With PBEsol, we obtain for the (100) surface of NiBiP (space group Pca21) (9.0 Å film) a mean distance to the nearest neighbour of 2.363 Å, a distance between the film's outermost nuclei of 7.315 Å and a shortest distance between two atoms of 2.204 Å.
With PBEsol, we obtain for the (010) surface of CrF2 (space group P21/c) (11.6 Å film) a mean distance to the nearest neighbour of 1.955 Å, a distance between the film's outermost nuclei of 10.93 Å and a shortest distance between two atoms of 1.934 Å.
With PBE, we obtain for the (100) surface of NiCuAl (space group Imm2) (5.5 Å film) a mean distance to the nearest neighbour of 2.441 Å, a distance between the film's outermost nuclei of 4.069 Å and a shortest distance between two atoms of 2.406 Å.
With PBE, we obtain for a 2D sheet of SnGeCr2Te6 a mean distance to the nearest neighbour of 2.693 Å, a height between the outermost atoms of 3.457 Å, a lattice constant a of 6.984 Å, a mean distance from Ge to its 4 nearest neighbours of 2.624 Å and a mean distance from Sn to its 4 nearest neighbours of 2.747 Å.
Calculations on a thin (110)-oriented layer of Co2GaAl (about 8 Å thick, with In for the outermost Al) with PBEsol yield a mean distance to the nearest neighbour of 2.425 Å, a height between the outermost atoms of 7.017 Å and a distance from a replaced site to the nearest atom of the rest of the film of 2.570 Å.
With PBEsol, we obtain for the (10-10) surface of Ta2NbC3 (space group P-3m1) (8.2 Å film) a mean distance to the nearest neighbour of 2.078 Å, a distance between the film's outermost nuclei of 6.967 Å and a shortest distance between two atoms of 1.997 Å.
Calculations on the (11-20) surface of Pb4S2SeTe (space group R3m) (11.0 Å film) with PBE yield a mean distance to the nearest neighbour of 2.803 Å, a distance between the film's outermost nuclei of 9.303 Å and a shortest distance between two atoms of 2.624 Å.
Calculations on a 2D sheet of Sc2Ge2S5 (space group P-3m1) (1 layer) with rev-vdW-DF2 yield a mean distance to the nearest neighbour of 2.598 Å, a height between the outermost atoms of 12.16 Å and a lattice constant a of 3.762 Å.
Calculations on an InAlAs2(10-10) slab (space group P-3m1) (6.7 Å film) with r2SCAN yield a mean distance to the nearest neighbour of 2.653 Å, a distance between the film's outermost nuclei of 5.545 Å and a shortest distance between two atoms of 2.586 Å.
Calculations on the (111) surface of Rh (space group Fm-3m) (6.5 Å film) with PBEsol yield a mean distance to the nearest neighbour of 2.628 Å, a distance between the film's outermost nuclei of 4.253 Å and a shortest distance between two atoms of 2.628 Å.
Calculations on a MnP-type palladium monosilicide(100) slab (11.1 Å film) with PBEsol yield a mean distance to the nearest neighbour of 2.408 Å, a distance between the film's outermost nuclei of 10.03 Å and a shortest distance between two atoms of 2.362 Å.
Calculations on an InGaN2(010) slab (space group Cm) (6.7 Å film) with PBEsol yield a mean distance to the nearest neighbour of 1.944 Å, a distance between the film's outermost nuclei of 5.406 Å and a shortest distance between two atoms of 1.845 Å.
With PBEsol, we obtain for a barium zinc oxysulfide(100) slab (space group Cmcm) (7.8 Å film) a mean distance to the nearest neighbour of 2.211 Å, a distance between the film's outermost nuclei of 5.927 Å and a shortest distance between two atoms of 1.847 Å.
With r²SCAN+rVV10, we obtain for a 2D sheet of boron nitride (space group P-6m2) (5 layers) a mean distance to the nearest neighbour of 1.444 Å, a height between the outermost atoms of 13.07 Å and a mean spacing of the layers of 3.266 Å.
With PBE, we obtain for a B1 lithium chloride(110) slab (14.6 Å film) a mean distance to the nearest neighbour of 2.452 Å, a distance between the film's outermost nuclei of 12.84 Å and a shortest distance between two atoms of 2.359 Å.
With PBEsol, we obtain for a thin (101)-oriented layer of hafnium(IV) oxide (about 9 Å thick, with Se for the outermost O) a mean distance to the nearest neighbour of 2.268 Å, a height between the outermost atoms of 9.041 Å and a distance from a replaced site to the nearest atom of the rest of the film of 2.649 Å.
Calculations on a WTiO4(010) slab (space group Cmmm) (3.4 Å film) with PBEsol yield a mean distance to the nearest neighbour of 1.926 Å, a distance between the film's outermost nuclei of 2.582 Å and a shortest distance between two atoms of 1.919 Å.
With PBE, we obtain for a cubic gallium(III) antimonide(110) slab (8.8 Å film) a mean distance to the nearest neighbour of 2.680 Å, a distance between the film's outermost nuclei of 7.183 Å and a shortest distance between two atoms of 2.667 Å.
With PBEsol, we obtain for a thin (001)-oriented layer of yttrium(III) nitride (about 15 Å thick, with Ti for the outermost Y) a mean distance to the nearest neighbour of 2.169 Å, a height between the outermost atoms of 11.66 Å and a distance from a replaced site to the nearest atom of the rest of the film of 1.891 Å.
With PBEsol, we obtain for a TiMoN2(11-20) slab (space group P-6m2) (5.2 Å film) a mean distance to the nearest neighbour of 1.964 Å, a distance between the film's outermost nuclei of 3.760 Å and a shortest distance between two atoms of 1.924 Å.
Calculations on a rocksalt zirconium(III) nitride(001) slab (space group Fm-3m) (11.5 Å film) with PBE yield a mean distance to the nearest neighbour of 2.252 Å, a distance between the film's outermost nuclei of 9.311 Å and a shortest distance between two atoms of 2.181 Å.
With PBEsol, we obtain for the (0001) surface of trigonal Te (space group P3121) (7.9 Å film) (remark: doubtful) a mean distance to the nearest neighbour of 2.901 Å.
With PBEsol, we obtain for an α-elemental gallium(001) slab (11.2 Å film) a mean distance to the nearest neighbour of 2.502 Å, a distance between the film's outermost nuclei of 8.922 Å and a shortest distance between two atoms of 2.485 Å.
With r²SCAN+D3(BJ), we obtain for a sheet of SnF4 (space group I4/mmm) (3 layers) a mean distance to the nearest neighbour of 1.944 Å, a height between the outermost atoms of 11.51 Å and a mean spacing of the layers of 3.887 Å.
Calculations on a (001) slab of hübnerite (manganese tungsten oxide) (7.5 Å film) with PBEsol yield a mean distance to the nearest neighbour of 1.860 Å, a distance between the film's outermost nuclei of 6.816 Å and a shortest distance between two atoms of 1.778 Å.
With PBE, we obtain for the (101) surface of NiIn2 (space group I4/mcm) (4.2 Å film) a mean distance to the nearest neighbour of 2.640 Å, a distance between the film's outermost nuclei of 2.445 Å and a shortest distance between two atoms of 2.558 Å.
With PBE, we obtain for a SnCd2Te3(100) slab (space group I4/mmm) (4.4 Å film) a mean distance to the nearest neighbour of 2.856 Å, a distance between the film's outermost nuclei of 3.188 Å and a shortest distance between two atoms of 2.799 Å.
With PBE, we obtain for a RhCo2(10-10) slab (space group P-3m1) (9.0 Å film) a mean distance to the nearest neighbour of 2.445 Å, a distance between the film's outermost nuclei of 7.713 Å and a shortest distance between two atoms of 2.353 Å.
Calculations on a sheet of beta-GaS (space group P63/mmc) (1 layer) with PBE+D3(BJ) yield a mean distance to the nearest neighbour of 2.343 Å, a height between the outermost atoms of 4.641 Å and a lattice constant a of 3.587 Å.
Calculations on a PtPdSi(100) slab (space group I-4m2) (8.1 Å film) with PBEsol yield a mean distance to the nearest neighbour of 2.410 Å, a distance between the film's outermost nuclei of 6.044 Å and a shortest distance between two atoms of 2.392 Å.
Calculations on the (110) surface of CuZnO2 (space group Pmma) (6.0 Å film) with PBEsol yield a mean distance to the nearest neighbour of 1.885 Å, a distance between the film's outermost nuclei of 4.031 Å and a shortest distance between two atoms of 1.826 Å.
Calculations on a BaAg2TiSe4(001) slab (space group I222) (12.6 Å film) with PBEsol yield a mean distance to the nearest neighbour of 2.550 Å, a distance between the film's outermost nuclei of 11.26 Å and a shortest distance between two atoms of 2.394 Å.